crystal, case, theory, remark, result
bare GaAs(110), "Si atom (bonded to N and 3 C; one of 2 alike) of intact adsorbed SiMe3(NHSiMe3), coverage 0.74 per nm²", HSE06 ΔSCF on r2SCAN+rVV10 geometries, not checked against measurements, Si 2p3/2 core-level binding energy shift relative to Si bonded to N and 3 C in SiMe3(NHSiMe3) vapor 0.28 eV
single Y atom adsorbed on Ni(100), -, transition-state theory on RPBE, the same calculation in r2SCAN+rVV10 missed its lab check on barriers, "surface-diffusion hop rate per path, lowest-barrier direction, 25 °C 6.1e+07 s⁻¹; surface-diffusion hop rate per path, lowest-barrier direction, 100 °C 4.7e+08 s⁻¹; surface-diffusion hop rate per path, lowest-barrier direction, 250 °C 4.8e+09 s⁻¹; surface-diffusion hop rate per path, lowest-barrier direction, 400 °C 1.7e+10 s⁻¹"